When Na₂Mo₂O₇ (space group C2/m, No. 12) is calculated with r²SCAN, the energy gain on self-trapping of an excess electron is 1.17 eV, the electron polaron level below the CBM is 2.43 eV and the energy level below the CBM of an electron self-trapped on Mo is 2.43 eV.
We ran r²SCAN on Ag2CdTiO4 (space group P2/c) (remark: no self-trapped carrier was found) and found that its energy gain on self-trapping of an excess electron is 0.00 eV.
We ran r²SCAN on Ba₂PbTiO₆ (space group Pc, No. 7) (remark: no self-trapped carrier was found) and found that its energy gain on self-trapping of an excess electron is 0.00 eV.
We ran r²SCAN on ZnAlVO₅ (space group Pnnm, No. 58) and found that its energy gain on self-trapping of an excess electron is 0.71 eV, its electron polaron level below the CBM is 1.57 eV and its self-trapping energy of a metal- or metalloid-centered electron polaron is 0.71 eV.
We ran r²SCAN on cotunnite HfO2 (space group Pnma) (remark: no self-trapped carrier was found) and found that its energy gain on self-trapping of an excess electron is 0.00 eV and its self-trapping energy of a metal- or metalloid-centered electron polaron is 0.00 eV.
When TiO(SO₄) (space group Pnma, No. 62) is calculated with r²SCAN, the energy gain on self-trapping of an excess electron is 0.69 eV, the electron polaron level below the CBM is 1.57 eV and the energy level below the CBM of an electron self-trapped on Ti is 1.57 eV.
We ran r²SCAN on KNbO₂ (space group P6₃/mmc, No. 194) (remark: no self-trapped carrier was found) and found that its energy gain on self-trapping of an excess electron is 0.00 eV.
When La₂TeO₆ (space group P2₁, No. 4) is calculated with r²SCAN, the energy gain on self-trapping of an excess electron is 1.20 eV, the electron polaron level below the CBM is 2.80 eV and the self-trapping energy of a metal- or metalloid-centered electron polaron is 1.20 eV.
When NaNbO₃ (space group Fddd, No. 70) is calculated with r²SCAN, the energy gain on self-trapping of an excess electron is 0.98 eV, the electron polaron level below the CBM is 2.36 eV and the energy level below the CBM of an electron self-trapped on Nb is 2.36 eV.
We ran r²SCAN on sphene (CaTiSiO₅) (space group C2/c, No. 15) and found that its energy gain on self-trapping of an excess electron is 0.58 eV, its electron polaron level below the CBM is 1.51 eV and its energy level below the CBM of an electron self-trapped on Ti is 1.51 eV.
We ran r2SCAN+rVV10 on In₂TiO₅ (space group Pnma, No. 62) (remark: no self-trapped carrier was found) and found that its energy gain on self-trapping of an excess electron is 0.00 eV.
We ran r²SCAN on LiNbO2 (space group P63/mmc) (remark: no self-trapped carrier was found) and found that its energy gain on self-trapping of an excess electron is 0.00 eV.